Computed values

marcasite-type cobalt diarsenide (r2SCAN-relaxed structure, c < a < b) was studied in PBEsol, where its ballistic conductance per unit area across the (001) plane equals 0.522 ×10¹⁵ S/m², its ballistic conductance per unit area across the (100) plane equals 0.225 ×10¹⁵ S/m², its ballistic conductance per unit area across the (010) plane equals 0.245 ×10¹⁵ S/m², its ballistic conductance per unit area across the (110) plane equals 0.230 ×10¹⁵ S/m², its ballistic conductance per unit area across the (101) plane equals 0.456 ×10¹⁵ S/m² and its ballistic conductance per unit area across the (011) plane equals 0.461 ×10¹⁵ S/m².
the formation of SiHI2 and CH4 from SiH2I2 and CH3 via gas-phase abstraction was studied in r²SCAN-D4//ωB97X-D3(BJ) (remark: the same calculation in ωB97M-V missed its lab check on activation energies), where its enthalpy of activation at 298 K (doublet pathway, from separated reactants) equals 5.4 kJ/mol.
Within r2SCAN, an extra Ru atom in amorphous Si3N4 (charge 0, mean over cells' lowest sites) (remark: this method missed its lab check; a learned potential made the glass; the guest binds to a flaw of the glass in some cells) is found to have a shortest Ru–X distance (X = any atom) of 2.09 Å.
Within r²SCAN+rVV10//rev-vdW-DF2, adsorbed CH3C on Si-terminated tetragonal MoSi2(112) (remark: the same calculation in rev-vdW-DF2 missed its lab check) is found to have an E_f (vs. CH4(g), H2(g)) of 1.54 eV.
Within r²SCAN-D4//PBE0-D3(BJ), the gas-phase reaction AuCl(thf) → AuCl + THF (thf: tetrahydrofuran) (remark: this method missed its lab check) is found to have a bond dissociation enthalpy at 298 K of 145.6 kJ/mol.
Within ωB97X-D3(BJ), gaseous WCpH2⁺ (triplet, cation of: (cyclopentadienyl)dihydridotungsten) is found to have a Hirshfeld charge q(W) of 0.65 e, a Hirshfeld (stockholder) charge of coordinated cyclopentadienyl of 0.48 e, a minimum q_Hirshfeld among terminal H ligands of the central W atom of -0.10 e, a highest Hirshfeld (stockholder) charge on a single-atom hydrogen ligand of the tungsten center of -0.04 e, a net Hirshfeld spin population at the W site of 1.82 and an integrated spin density on the cyclopentadienyl moiety (Hirshfeld partitioning) of 0.16.
An unsupported Ø 1.83 nm nanowire with [110] axial orientation, made of rhodium aluminide (RhAl) (Pm-3m) (84 atoms/cell, cell formula Al42Rh42) was studied in r2SCAN (remark: this method missed its lab check on elements' work functions), where its electron work function equals 4.17 eV.
Within ωB97M-V//r²SCAN+rVV10, Zr(NMe2)4 adsorbed on α-cristobalite SiO2(101) with 4.9 single silanols per nm² (coverage 0.61 per nm², intact) (remark: the same calculation in r2SCAN+rVV10 missed its lab check; at best metastable, as a reacted form is lower in r2SCAN+rVV10) is found to have an adsorption energy, negative when adsorption is favourable of -1.12 eV.
Within transition-state theory on r²SCAN+rVV10, the reaction C2H5* + H* → C2H6(g) (recombinative desorption) at two neighbouring top atoms (Ga-C2H5 and Ga-H) on GaN(0001) with H background coverage around the reaction site (fractional H surface coverage 0.75, slab supercell with 1.05 nm² surface area per side) (remark: this method missed its lab check on barriers) is found to have a lg(k/s⁻¹) at 700 °C of 1.0, a lg(k/s⁻¹) at 900 °C of 3.1 and a lg(k/s⁻¹) at 1100 °C of 4.6.
Within r2SCAN, an O atom (bonded to 2 In, 1 Ga and 1 Zn; to 2 In and 1 Ga without the defect; 3.03 Å from the defect) at an O vacancy (charge +2; the missing O was bonded to 2 In, 1 Ga and 1 Zn; nearest metals In at 2.2 Å, Ga at 2.3 Å, In at 2.3 Å, Zn at 2.9 Å and Zn at 3.4 Å) in amorphous In-Ga-Zn oxide (In:Ga:Zn = 2:1:3) (remark: not checked against measurements; a learned potential made the glass; includes a lasting rearrangement of the glass; without the cell's charged background, about 0.2 eV higher per unit of positive charge; with the core hole its sign may differ) is found to have an initial-state chemical shift of the O 1s binding energy from its mean in the defect-free film of -0.12 eV and a defect-induced initial-state shift in the O 1s binding energy of the same atom of 0.25 eV.
Within PBEsol, parkerite-type Ni3Bi2S2 (r²SCAN geometry, cell setting with c < b < a) is found to have a ρλ (constant λ, from direction-averaged σ) of 20.9 ×10⁻¹⁶ Ω m².
An Al-on-N antisite in w-aluminum nitride (charge 0, spin 1, about C3v symmetry, nucleus: Al with 4 Al at 2.29 to 2.33 Å, part of the defect and with the most spin) was studied in PBEsol on HSE06 geometries, where its ²⁷Al nuclear quadrupole coupling constant (NQCC) equals -24.3 MHz and its net spin within the atom's Voronoi cell equals 0.725 electrons.
The single Shockley stacking fault (4,2) on (0001) in SiC (P63mc) (6H polytype, Zhdanov numbers counted towards the Si face, under 3% tensile strain along the plane's normal, counting the work against that constant stress, repeated every 47 Å) was studied in r2SCAN (remark: not checked against measurements; a shift away from the gap comes only from the repetition), where its computed decrease in band gap equals 0.165 eV, its valence band edge shift with respect to the perfect crystal equals -0.004 eV and its conduction band offset relative to the perfect crystal (positive upward) equals -0.169 eV.
An In atom (bonded to 6 O at 2.09 to 2.25 Å) in amorphous InGaZnO4 (cooled at 3 K/ps) (defect-free, quenched sample 1) was studied in HSE06 on r²SCAN geometries (remark: such values missed their lab check, which had only other elements; a learned potential made the glass), where its nuclear quadrupole interaction constant C_Q(¹¹⁵In) equals 200 MHz.
Within PBE0-D3(BJ)//ωB97X-D3(BJ), gaseous MoCl3(NMe2)⁻ (quartet, anion of: trichloro(dimethylamido)molybdenum) is found to have a change in electronic energy from quartet to doublet of 0.57 eV.
Within ωB97M-V//ωB97X-D3(BJ), the gas-phase dissociation In(OiPr)⁻ → In⁻ + OiPr (remark: not checked against measurements; an atom's spin-orbit lowering may be too small) is found to have a dissociation energy (T = 0 K) of 3.38 eV.
V_In + 3 H near the a-HfO2/a-In3GaZn2O8 interface (3.2 Å deep in a-In3GaZn2O8, measured from interface 1) was studied in r2SCAN (remark: one site in one model; includes a wider rearrangement of the stack; a broken-symmetry spin state; not checked against measurements), where its total detachment energy of 3 H to free atoms at unchanged charge state +2 equals 13.20 eV.
The Mn–vacancy pair in bcc molybdenum (in the most stable geometry along its diffusion pathway) was studied in RPBE (remark: a doubtful electronic state), where its on-site magnetic moment of the solute equals 2.8 Bohr magnetons and its defect-induced magnetic moment change ΔM equals 2.5 Bohr magnetons.
Within r²SCAN+rVV10, a loss peak (mostly the antisymmetric N-H stretch of weakly hydrogen-bonded NH2 bonded to Si) in the infrared difference spectrum (after less before, reacting groups only, field normal to the surface, 20 cm-1 line width) of the step N-H* + SiH3(NiPr2) → N-SiH3* + HNiPr2 on β-Si3N4(0001) with 6.0 NH2 and 6.0 NH per nm² (1.5 nm² cell) (remark: such values missed their lab check in r2SCAN+rVV10; the product may have lower forms) is found to have a harmonic vibrational frequency of 3601 cm-1.
Within r2SCAN, wurtzite ZnO with Ca on 8.33% of the cation sites ((0001) film at +1% biaxial strain, one quasi-random Zn44Ca4O48 cell) (remark: not checked against measurements) is found to have a √(C33^D/ρ) of 6.05 km s⁻¹.
the reaction Ni(PF3)4(g) + Si2Cl6(g) + 3 H2(g) → NiSi2(s) + 4 PF3(g) + 6 HCl(g) was studied in ωB97M-V with measured sublimation enthalpies and rev-vdW-DF2's formation energy of the solid (remark: this method missed its lab check), where its ΔHr at 298 K equals 4.35 eV.
The reaction Ru(EtCp)2 → C14H17Ru* + H* (by C-H scission, on the surface's metal atoms; Ru(EtCp)2 = bis(ethylcyclopentadienyl)ruthenium) at a full inhibitor layer of dichlorodimethylsilane (bound by SiMe2Cl2 → SiC2H6Cl* + Cl*; 1.7 per nm²), less one molecule per cell, on bare TiN(100) (1.78 nm² cell, gas at 10 Pa) was studied in transition-state theory on rev-vdW-DF2//r²SCAN+rVV10 (remark: not checked against measurements; from a constrained structure, not a true saddle; its electronic state is in doubt; other bonds change too; with estimated vibrations), where its activation energy of the reaction from the adsorbed state, from the local Arrhenius slope at 250 °C equals 0.99 eV, its log10 of the surface reaction rate constant relative to the adsorbed state, k in s⁻¹, T = 250 °C equals 3.9 and its log10 of the reactive sticking probability at 250 °C equals -4.1.
hafnium tin carbide MAX phase (cell and coordinates from the r²SCAN meta-GGA) was studied in r²SCAN + spin-orbit coupling, where its ballistic conductance per unit area across the (0001) plane equals 0.344 ×10¹⁵ S/m², its ballistic conductance per unit area across the (10-10) plane equals 0.574 ×10¹⁵ S/m², its ballistic conductance per unit area across the (11-20) plane equals 0.579 ×10¹⁵ S/m² and its ballistic conductance per unit area across the (10-11) plane equals 0.573 ×10¹⁵ S/m².
The initial uptake of (cyclopentadienyl)trimethoxohafnium after the inhibitor bis(dimethylamino)dimethylsilane (100 Pa; a layer with a one-molecule gap in each cell wherever it stays) on pristine W(110) compared to a-SiO2 with a surface OH density of 4.1 per nm² (p_precursor = 10 Pa) was studied in transition-state theory on rev-vdW-DF2//r²SCAN+rVV10 (no better than guessing on published processes) (remark: this method missed its lab check on sticking probabilities; first steps on ideal surfaces, not a film's selectivity; one patch of a glass that a learned potential made; the slab has a lower form; this approach missed its lab check on selectivity; uptake on SiO2 is rough; uptake on W(110) may be too high), where its log10 of the uptake selectivity for W(110) over SiO2 (ratio of rates) at 150 °C equals 4.9 and its log10 of the uptake selectivity for W(110) over SiO2 (ratio of rates) at 250 °C equals 5.7.